When the point defect Sc(Zr) (site 2 of 2) in Hf4Zr3N8 (space group C2/m, No. 12) (substitution level 1/6) is calculated with PET-MAD-S 1.6 (machine-learned potential), the substitution energy is -0.47 eV. We ran HSE on the point defect Ru(Nb) in NbCo2 (space group Fd-3m, No. 227) (substitution level 1/8) (remark: doubtful: it includes the strain energy of another functional's geometry) and found that its substitution energy is -10.63 eV. When the point defect In(Sn) (site 1 of 2) in Zr2TiSn2Se10 (space group P3m1, No. 156) (substitution level 1/6) is calculated with MS1 (remark: doubtful: it includes the strain energy of another functional's geometry), the substitution energy is 0.58 eV. When the point defect Sn(Mg) (next to 4 Mg and 12 Zn) in Mg3TiZn8 (space group P3m1, No. 156) (substitution level 1/9) is calculated with r²SCAN, the substitution energy is 0.79 eV. When the point defect Pd(Ir) in MgIrCuAl (space group F-43m, No. 216) (substitution level 1/8) is calculated with r²SCAN-L (remark: doubtful: it includes the strain energy of another functional's geometry), the substitution energy is 0.04 eV. When the point defect Sb(Se) (next to 2 Hg and 2 Zn) in CdHg2Zn2Se5 (space group F222, No. 22) (substitution level 1/15) is calculated with GGA-PBEsol, the substitution energy is 1.73 eV. When Bi substituting for Sn (site 2 of 2) in SnSiGe2 (space group R3m) (1 in 8) is calculated with GGA-PBEsol, the substitution energy is 0.83 eV. When Pb substituting for Sn (site 2 of 3) in Sn3Si13 (space group Pm) (1 in 6) is calculated with r²SCAN-L (remark: doubtful: it includes the strain energy of another functional's geometry), the substitution energy is 0.79 eV. When Pb substituting for Ga in Co3GaAl2 (space group P4/mmm) (1 in 4) is calculated with GGA-PBEsol, the substitution energy is 3.09 eV. When the point defect Sc(Zr) in ZrFe2 (space group I41/amd, No. 141) ((001)-oriented, in-plane biaxial strain of -1.5%, 1 of 8 sites doped) is calculated with GGA-PBEsol, the substitution energy is -0.05 eV. When W substituting for Mo (site 1 of 2) in LiAlMo2O8 (space group P-1) (1 in 8) is calculated with HSE (remark: doubtful: two programs disagree under PBEsol), the substitution energy is -0.70 eV. When As substituting for Ge (9-fold site) in LaNi6Ge4 (space group P-6m2) (1 in 12) is calculated with PET-OMat-S (machine-learned potential), the substitution energy is 0.01 eV. When Nb substituting for Ta in K2TaRuO6 (space group Fm-3m) (1 in 4) is calculated with DFT-LDA (remark: not the ground state; doubtful: it includes the strain energy of another functional's geometry), the substitution energy is 0.66 eV. We ran r²SCAN+SOC on Nb substituting for Ti in SrTiSn3 (space group P63/mmc) (1 in 6) (remark: doubtful: it includes the strain energy of another functional's geometry) and found that its substitution energy is 0.31 eV. When the point defect Ta(Cu) in delafossite ScCuO2 (space group R-3m, No. 166) (substitution level 1/7) is calculated with r²SCAN+rVV10, the substitution energy is 1.12 eV. When W substituting for Cr in SrCrO4 (space group I41/a) (1 in 4) is calculated with r²SCAN, the substitution energy is -1.97 eV.